Within r2SCAN+D4, BiAl3O6 (space group Cm, No. 8) (remark: doubtful: it includes the strain energy of another functional's geometry) is found to have an E<sub>f</sub> of -2.66 eV/atom.
TaSi<sub>4</sub>C<sub>5</sub> (space group Cm) was studied in GFN1-xTB (tight binding), where its average volume per atom equals 11.8 Å3/atom.